Calculated properties

electron-impact fragmentation of GeH2(NH2)2 gas into the cation GeH(NH2)2⁺ and the atomic anion H⁻ by PBE0-D3(BJ)//ωB97X-D3(BJ) (remark: not checked against measurements) -> thermochemical threshold at 0 K 9.00 eV
the gas-phase dissociative ionization e⁻ + OsCl → Os⁺ + Cl + 2 e⁻ by B2GP-PLYP-D3(BJ)//ωB97X-D3(BJ) (remark: not checked against measurements; includes a large, rough spin-orbit shift) -> thermochemical threshold at 0 K 11.93 eV
the gas-phase ion-pair formation e⁻ + Rh(thd)(CO)2 → Rh(CO)2⁻ + thd⁺ (rearranged) + e⁻, thd: 2,2,6,6-tetramethyl-3,5-heptanedionato by ωB97M-V//ωB97X-D3(BJ) (remark: not checked against measurements) -> thermochemical threshold at 0 K 8.44 eV
gas-phase ion-pair formation e⁻ + AlBr3(NCMe) → AlBr2(NCMe)⁺ + Br⁻ + e⁻, NCMe: acetonitrile by ωB97M-V//ωB97X-D3(BJ) (remark: not checked against measurements) -> thermochemical threshold at 0 K 6.86 eV
gas-phase ion-pair formation e⁻ + n-C6H14 → CH3CHCH2CH2CH2CH3⁺ + H⁻ + e⁻, parent molecule: hexane by r²SCAN-D4//ωB97X-D3(BJ) (remark: not checked against measurements) -> thermochemical threshold at 0 K 10.28 eV
gas-phase dissociative ionization e⁻ + Ir(MeCp)(C2H4) → Ir(MeCp) + C2H4⁺ + 2 e⁻ by B2GP-PLYP-D3(BJ)//ωB97X-D3(BJ) (remark: not checked against measurements) -> thermochemical threshold at 0 K 13.53 eV
dissociative electron ionisation of isolated SnH2(OH)2 (products: SnH2(OH), OH⁺, 2 e⁻) by ωB97M-V//ωB97X-D3(BJ) (remark: not checked against measurements) -> thermochemical threshold at 0 K 16.91 eV
the gas-phase dissociative ionization e⁻ + SiF4 → SiF3⁺ + F + 2 e⁻ by B2GP-PLYP-D3(BJ)//ωB97X-D3(BJ) (remark: not checked against measurements) -> thermochemical threshold at 0 K 16.06 eV